DFT results

Q: What does r²SCAN+rVV10 give for monolayer MoS2 with F_S substitutions at a density of 11.5 nm⁻² (1.40 nm² cell)?
A: The ΔE_vac vs. the unmodified surface (referenced to the potential deep in the slab) is -0.52 eV.

Task: estimate the RPBE//r²SCAN+rVV10 result for initially bare GaAs(110), after adsorbing 8.9 HF per nm² (1.35 nm² cell) (remark: r2SCAN+rVV10 missed its lab check on level shifts).
Answer: ΔE_vac vs. the unmodified surface (referenced to the potential deep in the slab) 1.03 eV

Q: What does HSE06//r²SCAN+rVV10 give for fully dehydroxylated, siloxane-bridged α-quartz SiO2(0001) following uptake of 0.7 HBr/nm² on the clean surface (1.44 nm² cell) (remark: a rebuilt layer, which a real surface needn't reach)?
A: The ΔE_vac vs. the unmodified surface (referenced to the potential deep in the slab) is -0.17 eV.

Task: estimate the r²SCAN+rVV10 result for the (-111) surface of monoclinic ZrO2, bare at first, then loaded with 3.0 HCl per nm² (1.33 nm² cell).
Answer: ΔE_vac vs. the unmodified surface (referenced to the potential deep in the slab) 0.54 eV

Task: estimate the HSE06//r²SCAN+rVV10 result for initially clean amorphous HfO2 after adsorption of 10.0 HBr/nm² (1.20 nm² cell) (remark: a rebuilt layer, which a real surface needn't reach; one patch of a glass that a learned potential made).
Answer: ΔE_vac vs. the unmodified surface (referenced to the potential deep in the slab) 0.94 eV

Q: What does r²SCAN+rVV10 give for the hydroxylated anatase TiO2(001) surface bearing 4.7 terminal OH/nm², after 3.1 OH/nm² were substituted by Br (1.28 nm² cell)?
A: The ΔE_vac vs. the unmodified surface (referenced to the potential deep in the slab) is 0.58 eV.

Q: What does rev-vdW-DF2//r²SCAN+rVV10 give for the initially clean wurtzite ZnO(10-10) surface after adsorption of 0.7 HBr molecules per nm² (1.34 nm² cell)?
A: The ΔE_vac vs. the unmodified surface (referenced to the potential deep in the slab) is 0.07 eV.

Q: What does RPBE//r²SCAN+rVV10 give for Si(100)-(2×1):H (one H on each dimer atom) with 3.4 H per nm² replaced by Cl (1.18 nm² cell) (remark: r2SCAN+rVV10 missed its lab check on level shifts)?
A: The ΔE_vac vs. the unmodified surface (referenced to the potential deep in the slab) is 0.66 eV.

Task: estimate the HSE06//r²SCAN+rVV10 result for OH-terminated a-InGaZnO4 with 1.7 HCl/nm² adsorbed (rearranged structure) (1.16 nm² cell) (remark: a rebuilt layer, which a real surface needn't reach; one patch of a glass that a learned potential made).
Answer: ΔE_vac vs. the unmodified surface (referenced to the potential deep in the slab) 0.40 eV

Task: estimate the HSE06//r²SCAN+rVV10 result for HF-covered MgO(100) (17.0 HF/nm², initially bare) (1.41 nm² cell) (remark: a rebuilt layer, which a real surface needn't reach).
Answer: ΔE_vac vs. the unmodified surface (referenced to the potential deep in the slab) 2.44 eV

Task: estimate the HSE06//r²SCAN+rVV10 result for initially clean bixbyite Y2O3(111) after adsorption of 4.6 HF/nm² (1.94 nm² cell) (remark: a rebuilt layer, which a real surface needn't reach).
Answer: ΔE_vac vs. the unmodified surface (referenced to the potential deep in the slab) -1.40 eV

Task: estimate the rev-vdW-DF2//r²SCAN+rVV10 result for initially clean amorphous Al2O3 after adsorption of 9.9 HF/nm² (1.11 nm² cell) (remark: a rebuilt layer, which a real surface needn't reach; one patch of a glass that a learned potential made; the slab may be too thin).
Answer: ΔE_vac vs. the unmodified surface (referenced to the potential deep in the slab) 0.07 eV

Q: What does RPBE//r²SCAN+rVV10 give for the clean InP(110) surface after uptake of 8.2 H atoms/nm² (1.47 nm² cell) (remark: r2SCAN+rVV10 missed its lab check on level shifts)?
A: The ΔE_vac vs. the unmodified surface (referenced to the potential deep in the slab) is -0.10 eV.

Q: What does HSE06//r²SCAN+rVV10 give for a rearranged form of hydroxylated hexagonal La2O3(0001), with OH, after adsorbing 5.0 HCl per nm² (1.20 nm² cell) (remark: a rebuilt layer, which a real surface needn't reach)?
A: The ΔE_vac vs. the unmodified surface (referenced to the potential deep in the slab) is 3.15 eV.

Task: estimate the HSE06//r²SCAN+rVV10 result for the clean AlN(10-10) surface after uptake of 13.0 Cl atoms/nm² (0.93 nm² cell) (remark: a rebuilt layer, which a real surface needn't reach).
Answer: ΔE_vac vs. the unmodified surface (referenced to the potential deep in the slab) 2.59 eV

Q: What does RPBE//r²SCAN+rVV10 give for a rearranged form of amorphous Si3N4 with F and NH, after replacing 5.2 N per nm² by 3 F each (1.16 nm² cell) (remark: a rebuilt layer, which a real surface needn't reach; one patch of a glass that a learned potential made)?
A: The ΔE_vac vs. the unmodified surface (referenced to the potential deep in the slab) is 1.28 eV.

Q: What does RPBE//r²SCAN+rVV10 give for Si0.5Ge0.5(100)-(2×1) precovered with 1 ML Cl (one per dimer atom), after adsorptive uptake of 6.5 O/nm² (1.23 nm² cell) (remark: a rebuilt layer, which a real surface needn't reach; one random arrangement of the alloy; r2SCAN+rVV10 missed its lab check on level shifts)?
A: The ΔE_vac vs. the unmodified surface (referenced to the potential deep in the slab) is -0.21 eV.

Q: What does RPBE//r²SCAN+rVV10 give for originally adsorbate-free diamond(100) with rows of non-buckled dimers in 2×1 order, with 4.0 O nm⁻² added by adsorption (1.01 nm² cell) (remark: a rebuilt layer, which a real surface needn't reach; its electronic state is in doubt; r2SCAN+rVV10 missed its lab check on level shifts; r2SCAN+rVV10's magnetism here may be an artefact)?
A: The ΔE_vac vs. the unmodified surface (referenced to the potential deep in the slab) is 0.95 eV.

Task: estimate the RPBE//r²SCAN+rVV10 result for initially bare α-MoO3(010), after replacing 7.0 O per nm² by 2 F each (1.29 nm² cell) (remark: a rebuilt layer, which a real surface needn't reach; the slab may be too thin).
Answer: ΔE_vac vs. the unmodified surface (referenced to the potential deep in the slab) -1.71 eV

Task: estimate the r²SCAN+rVV10 result for bixbyite-type In2O3(111) prehydroxylated with 3.4 OH/nm² in bridge sites, after uptake of 2.3 HCl/nm² (1.78 nm² cell) (remark: a rebuilt layer, which a real surface needn't reach).
Answer: ΔE_vac vs. the unmodified surface (referenced to the potential deep in the slab) 1.06 eV

Task: estimate the RPBE//r²SCAN+rVV10 result for β-Ga2O3(010) prehydroxylated to 5.8 terminal and 5.8 bridging OH per nm² and then modified by exchanging 11.6 OH per nm² for Br (1.37 nm² cell) (remark: a rebuilt layer, which a real surface needn't reach).
Answer: ΔE_vac vs. the unmodified surface (referenced to the potential deep in the slab) 1.47 eV